Calculated properties

InGaZnO4 (amorphous), O atom (bonded to 2 In and 1 Zn; 3.27 Å from the defect) at an O vacancy holding one H (charge -1; as H on metal; the missing O was bonded to 2 Ga and 2 Zn; nearest metals Zn at 2.0 Å, Ga at 2.0 Å, Zn at 2.0 Å, Ga at 2.4 Å and Zn at 3.3 Å) / LAK on r2SCAN geometries (remark: such values missed their lab check; a learned potential made the glass; metals trap two of the electrons, and in HSE06 such forms are almost never as stable as charge +1) / ¹⁷O quadrupole coupling C_Q (eQV_zz/h): 4.25 MHz
polar o-ZrO2 with 3.12% of the cations replaced by Be and 1.56% of the O sites left vacant as compensation, (111) epitaxial film, +2% biaxial strain, alloy modeled by one Zr31BeO63 SQS / r2SCAN+rVV10 (remark: not checked against measurements) / mean static relative permittivity at constant strain: 28.5 / out-of-plane static dielectric constant at fixed strain: 30.0 / tr(ε∞)/3: 4.94 / static dielectric constant along the long a axis at fixed strain: 21.8 / static dielectric constant along b at fixed strain: 29.5 / εcc(0) at fixed strain, c being the polar axis: 34.3
Si occupying the Ni sublattice at the Σ9 (221)[1-10] symmetric tilt boundary of CsCl-structured NiAl, boundary loaded with 1.35 solute atoms per nm² / LAK + Landauer transport (remark: the same calculation in r2SCAN missed its lab check on pure metals' clean boundaries; a lower structure may exist; may not be converged) / solute contribution to the specific grain boundary resistance: -0.090 fΩ m² / area-normalized resistance: 1.09 fΩ m² / ⟨R⟩, average electron reflection probability: 53.6 % / ballistic Landauer conductance per unit area: 0.4911 ×10¹⁵ S/m²
the gas-phase reaction NbBr5 + H2O → NbBr4(OH) + HBr / transition-state theory on CCSD(T)//PBE0-D3(BJ) (remark: not checked against measurements; the barrier from the reactants' complex may be much higher) / log10 k_eff (s⁻¹) per molecule at 100 Pa co-reactant pressure and 200 °C: 0.2 / log10 k_eff (s⁻¹) per molecule at 100 Pa co-reactant pressure and 300 °C: 0.6 / log10 k_eff (s⁻¹) per molecule at 100 Pa co-reactant pressure and 400 °C: 0.9
gas-phase dissociative electron attachment e⁻ + BMeI2 → BMeI + I⁻ / ωB97M-V//ωB97X-D3(BJ) (remark: not checked against measurements) / 0 K thermochemical limit for the reaction: 0.57 eV
the gas-phase dissociative electron attachment e⁻ + GeEt2 → GeEt + C2H5⁻ / PBE0-D3(BJ)//ωB97X-D3(BJ) (remark: not checked against measurements) / 0 K thermochemical limit for the reaction: 2.85 eV
rock-salt phase of MgO, biaxially strained (001) film, ε = +2%, space group I4/mmm, pseudo-cubic frame with a ≤ b / r2SCAN+rVV10 (remark: not checked against measurements) / unit-cell dimension a: 4.271 Å / unit cell parameter b: 4.271 Å / length of lattice vector c: 4.141 Å / V/Z: 18.88 Å^3
HfO2 (Pca21, orthorhombic), F substituting for O, defect charge 0, S = 1/2, O position (3 × Hf, d_avg = 2.10 Å), ~C1 point symmetry / r2SCAN on HSE06 geometries (remark: this charge is never the stable one; the electron may be partly the host's own) / total fluorine spin population: 0.01 electrons / total hafnium spin population: 0.65 electrons / total oxygen spin population: 0.35 electrons
H-terminated Si(100)-(2×1) (one H per dimer atom), etch step (*Si)2(*SiH)SnF + HF(g) + H2O(g) → (*Si)2SnF2 + *SiH2 + H2O(g) (HF breaking the Sn-Si dimer bond, with H2O as the proton's relay; Sn in place of the reacting Si atom), 1.18 nm² surface cell / rev-vdW-DF2//r2SCAN+rVV10 (remark: not checked against measurements) / pre-reaction coadsorption energy of the two molecules (negative values indicate binding): -1.02 eV / ΣE(isolated products) − ΣE(isolated reactants): -0.49 eV / reaction energy before product desorption (relative to isolated reactants): -0.87 eV / desorption energy of the gas-phase product: 0.38 eV
isolated system of one neutral germanium atom and one neutral iridium atom, for the lowest-energy unrestricted determinant found / scalar-relativistic LDA (remark: unlike r2SCAN's) / twice the total spin projection (2S_z) at 0.35 Å: 1
gaseous NHBr, name: bromohydridonitrogen / ωB97M-V without VV10//ωB97X-D3(BJ) (remark: not checked against measurements) / mean electronic polarisability at zero frequency: 4.84 Å^3
diffusion of Ta along the (10-11)[1-210] symmetric tilt GB in hcp Ru / PBEsol (remark: the same calculation in r2SCAN missed its lab check) / activation energy for migration of the Ta–vacancy pair on Ru sites along [1-210]: 2.00 eV / activation energy for migration of the Ta–vacancy pair on Ru sites along [10-1-2]: 2.74 eV